Calculated properties

Formula & Theory & Result \\
\hline
Σ3(112) GB in Mo with S segregated to the large-volume substitutional site in a 2-fold supercell & r²SCAN (VASP, on a learned potential's structure, cutoff ev: 450, mesh ang: 32, semicore: True) & E_seg per defect -0.91 eV \\
HCOF-loss channel of (H3C)3Si–OCHF2 & CCSD(T) at the basis limit & barrier height 1.548 eV \\
oxygen chemisorbed on a one-atom-thick palladium overlayer on rhodium on the (111) face of iridium & the mean of r²SCAN and BEEF-vdW & adsorption energy E_ads of O at 1/4 monolayer -0.99 eV; ΔΦ at 1/4 ML 0.79 eV; ΔE_swap of the top two layers with O adsorbed -0.11 eV/atom \\
S for Si in the film (site 8, with 5 Ti and 3 Si as neighbours) at a contact of amorphous Ti0.50Si0.50 on Si, wide sample 9 & r²SCAN (VASP, relaxed) & impurity segregation energy from the bulk -2.14 eV; n-SBH change 0.01 eV; extra volume due to the impurity atom 8.22 Å3 \\
substitutional Al on Si site 3 of plane 4, with 4 Si nearest neighbors, in wide sample 3 of an amorphous Ti0.50Si0.50 contact to Si & HSE06+SOC & impurity segregation energy from the bulk -1.15 eV; n-SBH change 0.301 eV \\
Σ9(221) copper grain boundary with carbon in interstices 1 and 3, oxygen substituted at the spacious site and sulfur substituted at the tight site & r²SCAN & E_seg per defect -0.64 eV; grain boundary excess energy -1.26 J m-2; GB excess volume 2.32 Å; specific resistance AR 1.811 fΩ m² \\
C migrating along Ge-O-Si⁴⁺ (Ge substituting for Si⁴⁺) in amorphous SiO2 (model A, across 31, Si-O-Si bond angle 142°) & r²SCAN (CP2K, relaxed, arrangements: 5, cutoff ry: 1200, force limit: 0.025) & formation energy referenced to the atom in crystalline Si 3.57 eV \\
O hopping along Si⁰-Si²⁺-O at a Si(001)/SiO2 interface, model B (entry 35: Si-Si 2.42 Å, Si-O-Si 145°) at +2.0% strain & r²SCAN (CP2K, on a learned potential's structure, mesh: 2) & ΔE of the hop 5.85 eV \\
oxygen on W(110) at -2% strain & r²SCAN (our DFT code, four layers) & adsorption energy E_ads of O at 1/4 monolayer -4.30 eV; oxygen adsorption energy for the coverage step from 1/4 to 1/2 ML -4.22 eV \\
a-Ti0.50Si0.50/Si interface model 7 with Sb_Si in plane 3 (site 1, 4 Si in the first shell) & r²SCAN & extra volume due to the impurity atom 8.40 Å3; residual ΔE after dopant removal 0.00051 eV; absolute residual volume change after dopant removal 0.051 Å3 \\
phosphorus jump along Si(IV)-O-Si(IV) linkage 38 (bond angle 141°) in model F of amorphous SiO2 with a net charge of +1 & HSE & E_f (relative to the atom in c-Si and the same-charge host) -0.16 eV \\
silicon diffusion via Si⁰-Si²⁺-O at the model A SiO2/Si(001) interface (entry 47, Si-Si bond length 2.36 Å, Si-O-Si bond angle 147°) & HSE06 (CP2K, on a learned potential's structure) & ΔE of the hop -1.55 eV \\
Si-site Sb at the junction of amorphous Ti0.50(Si,Ge)0.50 with Si0.5Ge0.5 (sample no. 7, layer 3, site no. 1, local environment: 3 Ge, 1 Si) & r²SCAN (VASP, relaxed, k points: 4, spin orbit: False) & impurity segregation energy from the bulk -0.48 eV; n-SBH change -0.825 eV; extra volume due to the impurity atom 8.26 Å3 \\
Sn-for-Si substitution in layer 1 of a-Ti0.50Si0.50/Si interface sample 10 (site 2, NN: 2 Ti + 2 Si) & HSE06+SOC & impurity segregation energy from the bulk -0.69 eV; n-SBH change 0.009 eV \\
gallium incorporated on the silicon site surrounded by 3 Ti, 2 Ge and 1 Si (plane 1, site 1) in sample 3 of Si0.5Ge0.5 contacted with amorphous Ti0.62(Si,Ge)0.38 & HSE06 (VASP, unrelaxed, k points: 2) & impurity segregation energy from the bulk -0.57 eV; n-SBH change 0.041 eV \\
a-Ti0.50Si0.50/Si interface model 23 with B_Si in plane 5 (site 1, 4 Si in the first shell) & r²SCAN & extra volume due to the impurity atom -11.3 Å3; residual ΔE after dopant removal 0.00037 eV; absolute residual volume change after dopant removal 0.18 Å3 \\
oxygen chemisorbed on a one-atom-thick zinc overlayer on the (0001) face of osmium & PET-MAD (a learned potential) & adsorption energy E_ads of O at 1/4 monolayer -3.19 eV; oxygen adsorption energy for the coverage step from 1/4 to 1/2 ML -2.92 eV; differential Ead of O (θ from 1/2 to 1 ML) -0.64 eV; surface-normal vibrational wavenumber of O at 1/4 ML 385 1/cm \\
Rh Σ27(115) GB with P segregated to interstitial position 1 & r²SCAN & E_seg per defect -1.77 eV; GB excess volume 0.677 Å \\
a-Co0.50Si0.50/Si interface model 3 with B_Si in plane 4 (site 1, 4 Si in the first shell) & HSE06+SOC & impurity segregation energy from the bulk -0.41 eV; n-SBH change 0.930 eV \\
oxygen on a monolayer of Rh on Ru on Rh(111) & the mean of r²SCAN and BEEF-vdW & adsorption energy E_ads of O at 1/4 monolayer -1.82 eV; oxygen adsorption energy for the coverage step from 1/4 to 1/2 ML -1.15 eV; differential Ead of O (θ from 1/2 to 1 ML) -0.31 eV; ΔE_swap of the top two layers with O adsorbed -0.11 eV/atom \\
O2 on Nb(110) with 3/4 ML O* & the mean of r²SCAN and BEEF-vdW & O2 dissociation activation energy Ea 0.00 eV; dissociative chemisorption energy ΔE_diss of O2 -7.29 eV; electron work function prior to the arrival of O2 5.51 eV \\
oxygen on Ru(0001) at +5% strain & the mean of r²SCAN and BEEF-vdW & differential Ead of O (θ from 1/2 to 1 ML) -1.96 eV; ΔE_swap of the top two layers with O adsorbed 0.00 eV/atom \\
oxidative addition of the Cl2HSi–Cl bond to SiHCl & MP2 (PySCF, basis: jun-cc-pV(Q+d)Z) & prereactive complex binding energy 21.56 kJ/mol \\
O adsorbed on monolayer Mo on W(110) after exposure to 1.38 L of O2 at 300 K & kinetic Monte Carlo on BEEF-vdW (VASP, hop ceiling: 0.1, runs: 64) & O coverage 0.35 ML \\
the insertion of GaF into H3Si-F & CCSD(T) at the basis limit & insertion barrier ΔE‡ 145.73 kJ/mol; reaction energy ΔE 44.63 kJ/mol \\
a-Ti0.50Ge0.50/Ge interface model 1 with Sb_Ge in plane 5 (site 1, 4 Ge in the first shell) & HSE06+SOC & impurity segregation energy from the bulk -0.37 eV; n-SBH change -0.861 eV \\
arsenic substituted for silicon at site 7 (next to 2 Ti and 4 Si) in atomic layer 2 of wide sample 1 of an amorphous Ti0.50Si0.50 contact on silicon & HSE06 (VASP, unrelaxed) & impurity segregation energy from the bulk -0.51 eV; n-SBH change -0.115 eV \\
a Σ13(320) grain boundary in Rh with B in hole 1 & LDA (VASP, on a learned potential's structure, mesh ang: 32) & E_seg per defect -1.48 eV; grain boundary excess energy 0.85 J m-2 \\
B for Si in plane 2 (site 1, with 4 Si as neighbours) at a contact of amorphous Ni0.50Si0.50 on Si, sample 4 & HSE06+SOC & impurity segregation energy from the bulk -0.33 eV; n-SBH change 0.390 eV \\
the insertion of CHF into H3Si-SiH2CH3 & CCSD(T) at the basis limit & insertion barrier ΔE‡ 8.56 kJ/mol; reaction energy ΔE -347.88 kJ/mol \\
P-for-Si substitution in layer 1 of a-Pt0.50Si0.50/Si interface sample 2 (site 1, NN: 2 Pt + 2 Si) & r²SCAN & extra volume due to the impurity atom 0.965 Å3; residual ΔE after dopant removal 0.00063 eV; absolute residual volume change after dopant removal 0.17 Å3 \\
Ga-for-Si substitution in layer 1 of a-Ti0.50Si0.50/Si interface sample 15 (site 3, NN: 2 Ti + 3 Si) & r²SCAN (our DFT code, on VASP's structure) & impurity segregation energy from the bulk -0.95 eV; n-SBH change 0.099 eV \\